First-principles data

- BaUO4 (Pbcm): DFT-HSE06 theoretical direct gap Eg^dir 4.04 eV, theoretical energy gap including spin-orbit interaction 3.47 eV, theoretical spin-orbit-corrected direct band-gap energy 3.47 eV
- Lu2HgS4 (Fd-3m): DFT-HSE06 theoretical direct gap Eg^dir 1.22 eV, theoretical energy gap including spin-orbit interaction 1.17 eV, theoretical spin-orbit-corrected direct band-gap energy 1.17 eV
- C18H14BrNO (P21): DFT-HSE06 theoretical direct gap Eg^dir 2.49 eV, theoretical energy gap including spin-orbit interaction 2.47 eV
- CaMgBr4 (C2/m): DFT-HSE06 theoretical direct gap Eg^dir 5.30 eV, theoretical energy gap including spin-orbit interaction 5.17 eV, theoretical spin-orbit-corrected direct band-gap energy 5.17 eV
- köttigite (Zn3(AsO4)2·8H2O): GW (G0W0 from r²SCAN) theoretical direct gap Eg^dir 6.84 eV, Z(VBM) 0.80, quasiparticle weight at the conduction band minimum 0.85, theoretical energy gap including spin-orbit interaction 6.65 eV, theoretical spin-orbit-corrected direct band-gap energy 6.84 eV
- Na3Ho2ScTe6 (C2/m): DFT-HSE06 (remark: 4f levels left out) theoretical direct gap Eg^dir 2.38 eV, theoretical energy gap including spin-orbit interaction 1.35 eV, theoretical spin-orbit-corrected direct band-gap energy 2.08 eV
- CsZnScSe3 (Cmcm): DFT-HSE06 theoretical direct gap Eg^dir 2.66 eV, theoretical energy gap including spin-orbit interaction 2.50 eV
- InB5O8(OH)2 (C2): DFT-HSE06 theoretical direct gap Eg^dir 6.75 eV, theoretical energy gap including spin-orbit interaction 6.65 eV
- BaCo(SO4)2 (P-1): DFT-HSE06 theoretical direct gap Eg^dir 4.99 eV
- AgSbH2Cl8 (C2/m): DFT-HSE06 theoretical direct gap Eg^dir 2.29 eV, theoretical energy gap including spin-orbit interaction 2.28 eV, theoretical spin-orbit-corrected direct band-gap energy 2.28 eV
- B4 MgSe: DFT-HSE06 theoretical direct gap Eg^dir 3.69 eV, theoretical energy gap including spin-orbit interaction 3.57 eV, theoretical spin-orbit-corrected direct band-gap energy 3.57 eV [experiment: MgSe (zinc blende, F-43m): band gap = 4.05 eV (300 K)]
- EuCrO4(OH) (P21/c): DFT-HSE06 theoretical direct gap Eg^dir 3.17 eV
- Ag2As3 (C2/m): DFT-HSE06 theoretical direct gap Eg^dir 1.12 eV, theoretical energy gap including spin-orbit interaction 0.76 eV
- C7H12N12O4S (P-1): DFT-HSE06 theoretical direct gap Eg^dir 3.62 eV, theoretical energy gap including spin-orbit interaction 3.55 eV
- CaH4I2O10·4H2O (C2/c): DFT-HSE06 theoretical direct gap Eg^dir 4.35 eV, theoretical energy gap including spin-orbit interaction 4.35 eV, theoretical spin-orbit-corrected direct band-gap energy 4.35 eV
- Rb2CuF5 (P4/mmm): DFT-HSE06 theoretical direct gap Eg^dir 3.60 eV